DFT results

We ran DFT (r2SCAN) on TlAgSe [F-43m] and found that its electronic part of the relative permittivity (ε_el) is 23.84.
When rhombohedral thallous iodate [R3m] is calculated with DFT (r2SCAN), the electronic part of the relative permittivity (ε_el) is 4.53.
We ran DFT (r2SCAN) on trigonal ZrTi2S6 [P-31m] and found that its electronic part of the relative permittivity (ε_el) is 11.27, its lowest optical phonon frequency ω_opt(Γ) is 64 cm^-1, its top of the phonon spectrum at Γ with the LO–TO correction applied is 377 cm^-1 and its mean polar phonon frequency is 119 cm^-1.
When orthorhombic ScTeCl [Pmmn] is calculated with DFT (r2SCAN), the electronic part of the relative permittivity (ε_el) is 6.98.